Simulation summary

r2SCAN gives FeHf₄NiP₂ in Pm, No. 6 a formation energy of -0.91 eV per atom.

r2SCAN predicts that BeCrCm3S7 in P63 has a V/N of 20.8 Å^3/atom.

r2SCAN shifted to the HSE06 gap predicts that CuOP₂Y₂ in C2/m, No. 12 has a refractive index for 589 nm light polarised parallel to the b-axis of 3.48, a RI at 589 nm (almost normal to the bc plane) of 3.95 and a refractive index at 589 nm at 8° to the c axis of 3.87.

r2SCAN predicts that InNi₄Tm in F4̄3m, No. 216 has a stiffness coefficient c11 of 221 GPa, a stiffness coefficient c12 of 121 GPa and a stiffness coefficient c44 of 74.2 GPa.

r2SCAN predicts that La₂P₄YZr in P2/m, No. 10 has an imaginary dielectric function ε2 (interband only) at 0.5 eV of 1.8, an imaginary dielectric function ε2 (interband only) at 0.75 eV of 1.3, an imaginary dielectric function ε2 (interband only) at 1 eV of 0.60, an imaginary dielectric function ε2 (interband only) at 1.25 eV of 3.3, an imaginary dielectric function ε2 (interband only) at 1.5 eV of 6.5 and an imaginary dielectric function ε2 (interband only) at 2 eV of 9.5.

r2SCAN gives BIn₂Pd₂Pt₄ in I4/mmm, No. 139 a stiffness coefficient c11 of 298 GPa, a stiffness coefficient c12 of 152 GPa, a stiffness coefficient c13 of 153 GPa, a stiffness coefficient c33 of 257 GPa, a stiffness coefficient c44 of 12.3 GPa and a stiffness coefficient c66 of 32.7 GPa.

r2SCAN+rVV10 predicts that BrHoI₂ in C2/m, No. 12 (remark: 4f levels left out) has a calculated E_gap of 3.12 eV.

r2SCAN gives Mn₅Nb₄Sc in P4/mmm, No. 123 a mean Bader atomic volume of scandium of 12.8 Å^3, a mean Bader atomic volume of niobium of 15.0 Å^3 and a mean Bader atomic volume of manganese of 16.3 Å^3.

r2SCAN gives As₂Sb₂Sc₅ in Cmce, No. 64 a V/N of 21.9 Å^3/atom.

r2SCAN+U gives K₂NpO₆Sn in Fm3̄m, No. 225 a max. NQR freq. (O) of 1.45 MHz.

r2SCAN gives BaGa₄IrRh₂ in R3̄m, No. 166 an intraband plasma frequency of 3.95 eV, a vF,rms of 5.23 ×10⁵ m/s, a ρ0λ product of 18.2 ×10⁻¹⁶ Ω m², a plasma frequency along the direction where it is lowest of 1.46 eV, a max. plasma freq. of 4.73 eV and a best-axis ρλ of 12.9 ×10⁻¹⁶ Ω m².

r2SCAN gives Nd₂Se₅Zr in Pnma, No. 62 a me*[010] of 0.44 m0, an effective electron mass in the c direction of 0.89 m0 and an electron effective mass along a of 0.94 m0.

r2SCAN gives Ga₂TeY₄ in I4̄2d, No. 122 a mean Bader atomic volume of yttrium of 18.2 Å^3, a mean Bader atomic volume of gallium of 36.3 Å^3 and a mean Bader atomic volume of tellurium of 39.1 Å^3.

r2SCAN+U gives CoCuO₈P₂ in P2₁/m, No. 11 a largest local spin moment inside an integration sphere of 2.99 μB.

r2SCAN gives CsF₄Zn in C2/c, No. 15 a density of states effective mass for electrons of 11 m0, a 300 K effective density of conduction-band states NC of 9e+20 cm^-3, an energy difference from the first conduction band to the next with the same spin of 0.00 eV, an effective mass (holes) of 2.9 m0, a density of states effective mass of holes of 9.0 m0 and a 300 K effective density of valence-band states NV of 6.8e+20 cm^-3.

r2SCAN gives AsNaO₅Ti in P2₁/c, No. 14 a stiffness coefficient c44 of 41.6 GPa, a stiffness coefficient c55 of 67.4 GPa, a stiffness coefficient c66 of 50.2 GPa, a stiffness coefficient c15 of 21.7 GPa, a stiffness coefficient c25 of 12.2 GPa and a stiffness coefficient c35 of 5.2 GPa.

r2SCAN predicts that TiNiIrZn in F-43m has a Ti atomic magnetic moment μ(Ti) of 0.03 μB, a Ni atomic magnetic moment μ(Ni) of 0.27 μB and an Ir atomic magnetic moment μ(Ir) of 0.08 μB.

r2SCAN+rVV10 predicts that C₁₄H₁₈O₁₂S₂Zn in P1̄, No. 2 has a density of states effective mass for electrons of 5.5 m0, a 300 K effective density of conduction-band states NC of 3.3e+20 cm^-3, an E_CB2 − E_CB1 of 0.08 eV, an effective mass (holes) of 4.3 m0, a density of states effective mass of holes of 4.3 m0 and a 300 K effective density of valence-band states NV of 2.3e+20 cm^-3.

r2SCAN + SOC predicts that Sn₂(OH)₂Cl₆·5H₂O in C2/c, No. 15 has a r²SCAN energy gap with spin-orbit interaction of 4.07 eV.

r2SCAN+rVV10 predicts that STeV in C2/m, No. 12 has a largest local spin moment inside an integration sphere of 1.33 μB.

r2SCAN gives Cu₂IrNi in C2/m, No. 12 a stiffness coefficient c11 of 352 GPa, a stiffness coefficient c12 of 146 GPa, a stiffness coefficient c13 of 143 GPa, a stiffness coefficient c22 of 398 GPa, a stiffness coefficient c23 of 187 GPa and a stiffness coefficient c33 of 352 GPa.

r2SCAN predicts that PdSmSn in Pnma, No. 62 has an average interband ε₂ between 800 and 2500 nm of 21.

r2SCAN+rVV10 gives GaNi₃Te₂ in P6₃/mmc, No. 194 an electric field gradient Vzz at Ga of 16.0 ×10²¹ V/m², a ηQ(Ga) of 0.00, a magnitude of the Ga quadrupole coupling constant of 66.1 MHz, a max. NQR freq. (Ga) of 33.1 MHz, an electric field gradient Vzz at Te of -4.38 ×10²¹ V/m² and a ηQ(Te) of 0.00.

r2SCAN gives Zr12Zn3In in P4/mmm a V/N of 20.9 Å^3/atom.